compound; symmetry; method; mean energy of the filled germanium 4s states measured from the valence band edge [eV]; electron occupation of the 4p subshell per germanium atom; electron occupation of the 3p subshell per sulfur atom; mean energy of the filled sulfur 3p states measured from the valence band edge [eV]
BaLa2Ge2S8; Cc; r²SCAN+rVV10; -9.69; 2.2; 4.7; -1.84